Q: What does RPBE ΔSCF on r2SCAN+rVV10 geometries give for a surface Ti atom (bonded to 5 N, and to C of the adsorbate; level with the adsorbate-free surface's top heavy atom) beside intact adsorbed CF3 on clean TiN(100) slab (0.86 nm⁻² coverage) (remark: its lab check passed, but had no case like this; its calibration, in a metal, may not carry over)?
A: The core-level Ti 2p3/2 binding energy (from the Fermi level, calibrated to one measured line) is 454.89 eV.